Crystal, Space group, Functional, Result
LiZr4C4O, I4/mmm, DFT (r2SCAN), magnetic moment 0.00 μB/atom
CdO6Pb2Sr, No. 146, DFT (r2SCAN), bulk modulus 115 GPa
AgCa2O3, No. 2, DFT (r2SCAN), static dielectric constant 19.0
Ti2WZn, No. 225, DFT (r2SCAN), volume 15.5 Å³/atom